Calculated properties

HSE06 hybrid DFT run on Al7 Ga1 N8 (space group Cm), Na dopant on an Al site (Na_Al), ordered-alloy cell, site 2a, N coordination number 4, mean interatomic distance to these N atoms 1.90 Å finished: Na–N nearest-neighbour bond length for charge 0 = 2.17 Å, off-centre displacement of the Na atom at charge 0 = 0.06 Å